1. Y₅Bi₄S in I4/m: r2SCAN+rVV10 reflectance (450 nm) 38 %, reflectance (550 nm) 40 %, reflectance (633 nm) 39 %, reflectance (650 nm) 39 %